Simulation summary

## Sr2Au3Sn4Ge (C222), Cu substituting for Au (5-fold site), 1 in 9
r2SCAN results
substitution energy: 0.58 eV